DFT results

- an O vacancy near the interface of GeO2 on Ge(001), 1.9 Å into the amorphous GeO2 from interface 1, total charge 0, reaction: Ge-Ge + HF → Ge-F + H-Ge: r2SCAN (remark: one path at one site in one model; an end point may not be fully relaxed; the products have a lower arrangement; only H's modes are counted; not checked against measurements) zero-point energy contribution to the forward reaction barrier for hydrogen (¹H) -0.163 eV, zero-point energy contribution to the forward reaction barrier for deuterium -0.115 eV, ΔZPE of the reverse barrier with hydrogen -0.102 eV, zero-point energy correction to the reverse barrier for deuterium -0.072 eV, ZPE(final state) − ZPE(initial state), H isotope -0.061 eV, reaction-energy shift from zero-point motion for ²H -0.043 eV